gaseous WO2(OiPr)2, name: diisopropoxodioxotungsten | B2GP-PLYP-D3(BJ)//ωB97X-D3(BJ) (remark: not checked against measurements) | adiabatic ionization potential 9.82 eV | adiabatic electron affinity EA_ad 0.63 eV | VDE (anion) 1.82 eV
the aqueous cleavage of the Si-C bond of Si(OH)3-CH3 (a cluster model of a low-k organosilicate) by HF2⁻, 3 further explicit waters, etchant at 1 mol/L, associative path | PBE0-D3(BJ)/SMD//B3LYP-D4 (remark: this method missed its lab check; the change with temperature is unreliable; B3LYP-D4 and ωB97M-V disagree, so the saddle may be misplaced) | base-10 logarithm of the per-bond Eyring rate in s⁻¹ at 80 °C and an etchant concentration of 1 mol L⁻¹ -11.7
reaction Ru(EtCp)(dmpd)* → Ru(CH3C(CH)CHC(CH2)CH3)(EtCp)* + H* on Ru(0001) precovered with 3.8 NH per nm², 1.59 nm² cell, dmpd: 2,4-dimethylpentadienyl | harmonic transition-state theory on RPBE//rev-vdW-DF2 (remark: may be too fast, as any rise to the separated fragments isn't counted; the reactant is unbound in this method, so this means little) | lg(k_fwd/s⁻¹) at 200 °C -1.0 | lg(k_fwd/s⁻¹) at 300 °C 1.4 | lg(k_fwd/s⁻¹) at 400 °C 3.0
amorphous ternary oxide containing indium and zinc in a mole ratio of 1 to 2, In atom (neighbours O at 2.13, 2.14 and 2.15 Å; nearest metal Zn at 2.84 Å; 4.09 Å from the defect) with the most spin in its sphere at an O vacancy holding one H (charge 0; as H on metal; the missing O was bonded to 4 Zn; nearest metals Zn at 1.7 Å, Zn at 1.8 Å, Zn at 2.3 Å, Zn at 3.2 Å and Zn at 3.4 Å) | LAK on r2SCAN geometries (remark: not checked against measurements; a learned potential made the glass; the isotropic part lacks core polarization; this form is never the stable one in HSE06) | A_iso(¹¹⁵In) 5873 MHz | smallest-magnitude principal value of the ¹¹⁵In hyperfine tensor 5773 MHz | middle eigenvalue of the In-115 hyperfine matrix (ordered by magnitude) 5783 MHz | A_max(¹¹⁵In) (hyperfine principal value of largest magnitude) 6062 MHz
gallium arsenide (space group F4̄3m, No. 216), ordered alloy with antimony at a site fraction x = 1/4 on the arsenic sublattice, neutral Ga4As3Sb cell of symmetry P-43m, in tension along [111], other stresses relaxed | DFT-r2SCAN | dilatation at 1% applied strain in tension 0.6 % | dilatation at 2.5% applied strain in tension 1.7 % | dilatation at 5% applied strain in tension 3.4 % | dilatation at 7.5% applied strain in tension 5.3 % | dilatation at 10% applied strain in tension 7.4 % | dilatation at 12.5% applied strain in tension 9.5 %
silicon vacancy close to the Si(001)/HfO₂ interface, 1.7 Å into the Si from interface 1, the upper (001) face of Si against HfO2, at a site bonded to 4 Si | DFT-r2SCAN (remark: one site in one model; a metastable level in HSE06; not converged with the cell's size; the same calculation in HSE06 missed its lab check) | trap energy E_T − E_V for the 0/-1 transition, referenced to the Si valence band 0.46 eV
decomposition of surface-bound BH₂OC(CH₃)(CHC(CH₃)(O)) to adsorbed acetylacetonate and adsorbed BH₂ on iridium (211), acac: acetylacetonate | rev-vdW-DF2 (remark: this method missed its lab check; a bond is so stretched that an adsorbate may be little more than its pieces; the barrier may be far too high, as the path may not begin at the reactant's lowest pose; the saddle is mainly another motion than the bond's breaking; further bonds break past the saddle) | activation energy from the adsorbed reactant 0.81 eV
neodymium-doped ZrO₂ in the polar Pca2_1 phase, Nd on 6.25% of cation sites with compensating V_O on 1.56% of O sites, stress-free, one quasi-random Zr30Nd2O63 cell, uniform polarization reversal with oxygen crossing the cation planes, through Pbcm | HSE06 on r2SCAN+rVV10 geometries (remark: not checked against measurements) | ΔE_sw (switching barrier) 154.6 meV per formula unit
a 5-atom Ru cluster on monolayer WS2, lowest flat-lying form | r2SCAN+rVV10 (remark: the flat form isn't level) | shortest Ru-Ru bond length in the cluster 2.38 angstrom | shortest distance to a surface S atom 2.16 angstrom | overall charge state of the cluster from Bader charge analysis 0.90 e | sum of the Hirshfeld spin moments of the cluster atoms 5.4 Bohr magnetons | E_adh, frozen free-cluster reference (positive = bound) 5.29 eV
a-HfO₂ with a surface OH coverage of 6.7 per nm², reaction Ru(tmm)(CO)3 → Ru(tmm)(CO)2* + CO (Ru(tmm)(CO)3 = tricarbonyl(trimethylenemethane)ruthenium) at a full inhibitor layer of (dimethylamino)trimethylsilane (bound by SiMe3(NMe2) + H* → SiC3H9* + C2H7N; 2.5 per nm²), less one molecule per cell,, 1.19 nm² cell, gas at 10 Pa | transition-state theory on r2SCAN+rVV10 (remark: not checked against measurements; an unconfirmed saddle; one patch of a glass that a learned potential made; the top may be a constrained point on the way into the layer; with estimated vibrations) | common logarithm of the net per-site reaction rate in s⁻¹ at 150 °C, competition from other reactions ignored -14.1 | common logarithm of the net per-site reaction rate in s⁻¹ at 250 °C, competition from other reactions ignored -11.5 | common logarithm of the net per-site reaction rate in s⁻¹ at 350 °C, competition from other reactions ignored -9.7
one Cl2 molecule on free-standing monolayer h-BN with a six-atom hole (one ring) whose 6 rim atoms each carry one H | RPBE-D3(0) on r2SCAN+rVV10 geometries (remark: r2SCAN+rVV10 missed its lab check on the few such cases measured; the molecule can also react with the sheet) | physisorption energy (negative if bound) -0.270 eV
cubic yttrium oxide (space group Ia3̄, No. 206), complex formed by F incorporated on the O sublattice and a vacant O site (F_O–Va_O), charge +1 | DFT-r2SCAN (remark: such values missed their lab check) | initial-state chemical shift of the O 1s binding energy with respect to the defect-free host, averaged over 2 atoms located 4.3 Å from the center of the defect 0.30 eV | O 1s E_B(defective) − E_B(pristine) in the initial-state picture for an atom 5.1 Å from the defect centre 0.37 eV | O 1s E_B(defective) − E_B(pristine) in the initial-state picture for an atom 5.9 Å from the defect centre 0.36 eV
the gas-phase dissociative electron attachment e⁻ + Zn(Me-amd)2 → Zn(Me-amd)⁻ (rearranged) + Me-amd, Me-amd: N,N'-dimethylacetamidinato | B2GP-PLYP-D3(BJ)//ωB97X-D3(BJ) (remark: not checked against measurements) | thermochemical onset at 0 K 2.49 eV
Sc adatom overlayer on Al/Sc-terminated Al₃Sc(111), 1.16 nm² cell | rev-vdW-DF2 (remark: lies above a mixture of thinner and denser layers in rev-vdW-DF2) | work function at an adsorbate density of 6.9 nm⁻² 3.42 eV | adsorbate Bader charge, averaged over the adlayer, at 6.9 adsorbates/nm² 0.54 e
step Ta(CH₃O)₂* + H* → Ta(CH₃O)* + CH₃OH* on TaSi₂(101̄2) with Si termination | harmonic transition-state theory on optB88-vdW//rev-vdW-DF2 (remark: the same calculation in rev-vdW-DF2 missed its lab check on barriers; a lower path, on which other bonds change too, may exist) | log10 k_fwd (s⁻¹ per site, unit coverages) at 200 °C -4.4 | log10 k_fwd (s⁻¹ per site, unit coverages) at 300 °C -1.3 | log10 k_fwd (s⁻¹ per site, unit coverages) at 400 °C 1.0 | log10 k_b (s⁻¹ per site, unit coverages) at 300 °C 8.1
yttrium-doped wurtzite Al₀.₇₅Sc₀.₂₅N (2.08% of cation sites), stress-free, one quasi-random Al35Sc12YN48 cell, single domain | r2SCAN+rVV10 (remark: not checked against measurements) | elastic stiffness coefficient c11 (Voigt notation) 323 GPa | elastic stiffness coefficient c12 (Voigt notation) 147 GPa | elastic stiffness coefficient c13 (Voigt notation) 129 GPa | elastic stiffness coefficient c33 (Voigt notation) 246 GPa | elastic stiffness coefficient c44 (Voigt notation) 102 GPa
isolated Al adatom on cubic L1_2 Al₃Li(110) with mixed Al/Li termination, top atoms shifted to the lowest form found in the cut's own cell | DFT-PBEsol (remark: not checked against measurements; its lowest form is Al on Li's site plus Li adatom; this form of the face wouldn't be stable in equilibrium) | effective formation energy at 300 °C relative to the stoichiometric bulk crystal 0.39 eV
MgF2 (space group P42/mnm), cleavage on the (101) plane, rutile-type structure, cut between atomic planes 1.00 Å apart, with F outermost on both sides | DFT-r2SCAN | broken-bond density 15.7 per nm² | P-wave modulus perpendicular to the plane 196 GPa
gas-phase dissociation WO2H(OiPr)⁺ → W(O)H(OiPr) + O⁺ | ωB97M-V//ωB97X-D3(BJ) (remark: not checked against measurements) | reaction energy for dissociation at 0 K 10.60 eV
AlN(0001), with NH2 on three in four of the top Al atoms and NH3 on the rest, carrying the product of N-H* + Mo(NtBu)2(NMe2)2 → N-Mo(NtBu)2(NMe2)* + HNMe2, reaction Mo(NtBu)2(NMe2)* + H2 → MoH(NtBu)2* + HNMe2, 1.00 nm² cell, gas at 10 Pa | transition-state theory on optB88-vdW//r2SCAN+rVV10 (remark: not checked against measurements; the polar slab has an unscreened field; the precursor's own reaction is doubtful; the reference surface relaxed to a lower form) | decadic logarithm of the reverse reaction rate constant, k in s⁻¹, at 250 °C 0.0 | Arrhenius activation energy for desorption of the gaseous product at 250 °C 0.47 eV | base-10 logarithm of the product desorption rate constant in s⁻¹ at 250 °C 11.4 | log10 of the reactive sticking coefficient at 250 °C -19.1
β-silicon nitride, Pt at an interstitial site (Ptᵢ), with the pure elements as reservoirs | r2SCAN with HSE06 band edges (remark: a lower state may be missing; not checked against measurements) | formation energy for E_F in the middle of the band gap 4.50 eV | equilibrium charge state for a mid-gap Fermi level 0.00 e
the gas-phase dissociative ionization e⁻ + SiH2Cl2 → SiHCl2 + H⁺ + 2 e⁻ | ωB97M-V//ωB97X-D3(BJ) (remark: not checked against measurements) | thermochemical onset at 0 K 17.36 eV
freestanding (100)-oriented ZrO₂ thin film 6 cation layers thick, cut from the ferroelectric orthorhombic Pca2_1 phase, polar axis c, 1×2 cell, bare, doped with 1 Ge for Zr per 51 Å² cell, dopants in the second cation layer | PBEsol on r2SCAN+rVV10 geometries (remark: the same calculation in r2SCAN+rVV10 missed its lab check; includes the doped film's leaving its phase; includes the doped film's leaving its phase with the dopants in the middle) | segregation energy from the film's middle (negative if favorable) -0.010 eV per Ge
H/Si(100)-(2×1) (1 ML, one H per dimer atom), C atom (in CO2; bonded to 2 O, and to Si of the surface) of reacted CO2 (inserted into a surface Si-Si bond), coverage 0.85 per nm² | r2SCAN ΔSCF on r2SCAN+rVV10 geometries (remark: not checked against measurements; other products may be lower; less sure, as electrons probably drifted into a level that the hole pulls down) | C 1s core-level shift with respect to C bound to 2 O atoms in gaseous CO₂ -5.52 eV | final-state term of ΔBE(C 1s) vs. gas-phase CO₂ (reference C bonded to 2 O) -4.05 eV